Computed values

crystal; case; functional; remark; result
amorphous InGaZnO₄; "Ga atom (bonded to 4 O; 3.71 Å from the defect) at an O vacancy holding one H (charge +1; as H on metal; the missing O was bonded to 2 In and 1 Ga; nearest metals Ga at 1.8 Å, In at 2.2 Å, In at 3.0 Å, Ga at 3.7 Å and Ga at 3.7 Å)"; HSE06 on r²SCAN geometries; "such values missed their lab check; a learned potential made the glass"; ⁷¹Ga C_Q -9.8 MHz
clean ruthenium (0001) surface; reaction HexSH → C6H13S* + H* (HexSH = hexanethiol), 10 Pa gas pressure, 1.01 nm² cell; transition-state theory on rev-vdW-DF2//r²SCAN+rVV10; "this method missed its lab check on sticking probabilities; an upper limit; no saddle was found"; "lg(r_net / s⁻¹) per site, competing pathways excluded, T = 150 °C 4.4; lg(r_net / s⁻¹) per site, competing pathways excluded, T = 250 °C 4.3; lg(r_net / s⁻¹) per site, competing pathways excluded, T = 350 °C 4.3; lg(r_net / s⁻¹) per site, competing pathways excluded, T = 450 °C 4.3"
the reaction AlH2* → AlH* + H* on Al/Co-terminated CoAl(110); -; rev-vdW-DF2; this method puts whole depositions too far uphill; energy of reaction with all species adsorbed separately -0.11 eV
adsorbate-free W(110); reaction H2O → OH* + H* (dissociative adsorption), lateral cell area of 1.13 nm²; r²SCAN+rVV10; this method missed its lab check on barriers; "activation barrier from the adsorbed state 0.45 eV; transition-state energy relative to the separated reactants -0.41 eV; reverse barrier 1.75 eV"
gamma-indium monoselenide; interstitial As atom; G0W0@r²SCAN + r²SCAN+rVV10 relaxation energies; "a lower state may be missing; not converged with the cell's size; not checked against measurements"; "transition level ε(+1/0) measured from the VBM 0.50 eV; transition level ε(0/−1) measured from the VBM 1.02 eV"
Hf(NEt2)4 adsorbed on hydroxylated anatase TiO2(001), with 4.7 terminal OH per nm²; associative (non-dissociative) adsorption at 0.39 nm⁻²; rev-vdW-DF2//r²SCAN+rVV10; "not checked against measurements; the gap nearly closes, so it's sensitive to the cell and method; the real surface's reconstruction is left out; at best metastable, as a reacted form is lower in r2SCAN+rVV10"; adsorption energy (negative if bound) -0.84 eV
amorphous In-Ga-Zn oxide (In:Ga:Zn = 3:2:1); O atom (bonded to 1 In, 1 Ga and 1 Zn at 1.80 to 2.11 Å) (the lower in coupling of 2 such), defect-free, quenched sample 2; r²SCAN with semicore states; "such values missed their lab check; a learned potential made the glass"; ¹⁷O quadrupole coupling constant (C_Q) -3.61 MHz
SiO₂/Si(001) (model 2); mean line of the regular Si atoms inside the amorphous SiO2 in a stack; HSE06 ΔSCF; "one small model of the interface; the frozen core made Si's shifts 12% too large in test molecules; includes this model's interface dipole"; Si 2p binding energy shift relative to the average inside the Si layer 4.08 eV
neutral Ne atom interacting with a second neutral Ne atom in vacuum; lowest-energy electronic solution found, vs. two non-interacting atoms; scalar-relativistic LDA; the same calculation in r2SCAN missed its lab check on noble gases' repulsion below 80 eV; "pair potential V(r) at r = 0.8 Å 64.40 eV; pair potential V(r) at r = 0.9 Å 48.49 eV; pair potential V(r) at r = 1 Å 34.39 eV; pair potential V(r) at r = 1.1 Å 22.52 eV; pair potential V(r) at r = 1.2 Å 14.24 eV; pair potential V(r) at r = 1.3 Å 8.877 eV"
gaseous IrHF2; -; PBE0-D3(BJ); -; "electric dipole moment 0.31 D; HOMO level -7.79 eV; computed HOMO-LUMO energy gap 3.51 eV; ZPE 28.8 kJ mol⁻¹; molar entropy under standard conditions of pressure, 298 K 296 J/(mol K); strongest IR band position (harmonic) 713 cm^-1"
reaction Mo(C6H6)* → Mo* + C6H6* on Si-terminated hexagonal MoSi2(10-11); -; rev-vdW-DF2; this method puts whole depositions too far uphill; energy of reaction with all species adsorbed separately 1.94 eV
the reaction CH3Br* → CH3* + Br* on Si-terminated tetragonal WSi2(112); -; harmonic transition-state theory on optB88-vdW//rev-vdW-DF2; the same calculation in rev-vdW-DF2 missed its lab check on barriers; "base-10 logarithm of the forward reaction rate constant in s⁻¹ at 200 °C 7.3; base-10 logarithm of the forward reaction rate constant in s⁻¹ at 300 °C 8.1; base-10 logarithm of the forward reaction rate constant in s⁻¹ at 400 °C 8.7; log10(k_rev/s⁻¹) at 300 °C, per site at unit coverages -12.1; log10 of the reaction probability per incident gas molecule at 300 °C -2.8"
Si₀.₅Ge₀.₅(001)/SiO₂ heterostructure with the Si₀.₅Ge₀.₅ epitaxially strained to Si; "Si atom (bonded to 2 O at 1.64 to 1.65 Å and 2 Si at 2.31 to 2.33 Å; 0.9 Å into the Si0.5Ge0.5 from the interface) in a stack"; PBEsol ΔSCF on HSE06 geometries; "atoms' shifts narrowly missed their lab check; one small model of the interface; the alloy is an ordered stand-in; the frozen core made Si's shifts 12% too large in test molecules"; "Si 2p core-electron binding energy shift (ΔCEBE), with the Si₀.₅Ge₀.₅ interior average set to zero 1.45 eV; initial-state Si 2p CLS (vs. Si₀.₅Ge₀.₅ interior average) 0.73 eV; total minus initial-state Si 2p core-level shift (both relative to the mean line inside the Si₀.₅Ge₀.₅) 0.72 eV"
non-crystalline SiCN hydrogenated to 21 at.% H (cell formula Si₄₆N₃₂C₂₆H₂₈); one H2O molecule, at one cell's limiting aperture, a ring window of 9 Si, 4 C and 5 N atoms, centered 1.68 Å from the closest atom of the undeformed glass, nearest contact H–N 1.52 Å; transition-state theory on r²SCAN+rVV10; "not checked against measurements; the glass is a bond-switching model; may hold only below about 10^1 Pa; for the intact gas, which may also react with the glass; uncertain by an order of magnitude or more; a real film may be far more permeable"; log_10 of the 25 °C dilute-gas permeability through that cell, expressed in mol s⁻¹ m⁻¹ Pa⁻¹ -27.1
gas-phase dissociation RhCp(chd) → RhCp + chd; chd: 1,3-cyclohexadiene; ωB97M-V//ωB97X-D3(BJ); not checked against measurements; BDE at 0 K 3.11 eV
adsorbate-free AlN(10-10); reaction HfCl4 → HfCl3* + Cl* (dissociative adsorption), lateral cell area of 0.93 nm²; ωB97M-V//r²SCAN+rVV10; not checked against measurements; adsorption energy before reaction (negative if bound) -5.31 eV
gas-phase dissociative ionization e⁻ + Rh(MeCp)(CO) → Rh(CO) + MeCp⁺ + 2 e⁻; -; r²SCAN-D4//ωB97X-D3(BJ); "not checked against measurements; a ground state's spin is unsure"; thermodynamic energy threshold E_thr at 0 K 10.88 eV
gas-phase reaction HfEt(NMe2)3 → HfH(NMe2)3 + C2H4; -; CCSD(T)//PBE0-D3(BJ); not checked against measurements; reaction enthalpy at 298 K 111.8 kJ mol⁻¹
gas-phase reaction MoH2Cp2 + cyclo[OSiH2OSiH2OSiH2OSiH2] → MoH(OSiH2OSiH2OSiH2OSiH3)Cp2; "second reactant: a molecular model of a siloxane ring of four Si; surface modeled: silica"; ωB97M-V//ωB97X-D3(BJ); "not checked against measurements; part of the path wasn't followed, so the barrier may be higher"; H(TS) − H(separated reactants) at 298 K on the singlet (S = 0) surface 194.3 kJ mol⁻¹
gas-phase reaction TaO(OiPr)3 → Ta(O)H(OiPr)2 + Me2CO; -; PBE0-D3(BJ); "not checked against measurements; the saddle lies below the separated products"; "ΔH‡ (298 K), one step 186.2 kJ mol⁻¹; entropy change from reactants to transition state at 298 K and 1 bar, one step 11 J/(mol K)"
β-phase Si₃N₄(0001) with mixed surface termination, 6.0 NH₂ plus 6.0 NH per nm²; etch step (*N)2(*NH)SiF + H2O(g) → (*N)(*NH)SiF(OH) + *NH (H2O breaking the Si-N back bond (to *N)), A = 1.50 nm² per surface cell; RPBE//r²SCAN+rVV10; "r2SCAN+rVV10 missed its lab check on barriers; a lower path may exist"; "intrinsic activation energy (relative to the adsorbed reactant) 3.01 eV; transition-state energy relative to the separated reactants 2.86 eV; reverse barrier 2.07 eV"
one W atom on free-standing monolayer 1H-MoTe2 with O in place of one Te of the upper face; where it lands from below; r²SCAN+rVV10; this method missed its lab check; h above the central plane of the sheet -3.41 angstrom
CHCHCCHCHO adsorbed on the Cu(111) surface; -; rev-vdW-DF2; -; "net adsorbate charge (Bader partitioning of the electron density) -1.12 e; adsorption-induced work function change at a coverage of one adsorbate per 0.9 nm² -0.52 eV; highest harmonic vibrational frequency of the adsorbate 2991 cm^-1"
a 4-atom Au cluster on bare tetragonal W2N(001), of the β-Mo2N type; unreacted with the surface; PBEsol; "the same calculation in r2SCAN+rVV10 missed its lab check; the surface is metastable, as it has a lower form"; energy of the heaped or upright form less the flat-lying form 1.74 eV